DFT results

[r2SCAN+rVV10] Zr-doped 2H-MoTe2 (P63/mmc) with 4.17% of Mo sites substituted (5.4×10²⁰ cm⁻³), bulk layered crystal, periodic array of neutral dopants, at the undoped r2SCAN+rVV10 lattice, a competing form, site symmetry -6m2 (remark: not checked against measurements): energy relative to the preferred form with site symmetry mm2 = 0.05 eV, mean nearest-neighbor distance of Zr = 2.840 Å, displacement of Zr from the lattice site = 0.00 Å, magnetic moment per dopant = 1.93 μB
[r2SCAN+rVV10] Mn-doped 2H-WS2 (P63/mmc) with 4.17% of W sites substituted (7.7×10²⁰ cm⁻³), bulk layered crystal, periodic array of neutral dopants, at the undoped r2SCAN+rVV10 lattice, a competing form, site symmetry -6m2 (remark: not checked against measurements): energy relative to the preferred form with site symmetry mm2 = 0.09 eV, mean nearest-neighbor distance of Mn = 2.326 Å, displacement of Mn from the lattice site = 0.00 Å, magnetic moment per dopant = 1 μB